Computed values

zincblende AlP (space group F$\bar{4}$3m, no. 216), (001) biaxial strain, ε = +1.6% | PET-OMat-S (machine-learned potential) (remark: without LO-TO splitting) | top optical phonon: 420 cm⁻¹ [experiment: unstrained AlP (zincblende, F-43m): zone-centre TO phonon 54.5 meV, or 440 cm⁻¹]
H$_{2}$NbSbO$_{6}$ (space group R$\bar{3}$, no. 148) | SevenNet-0 (machine-learned potential) (remark: without LO-TO splitting) | top optical phonon: 1474 cm⁻¹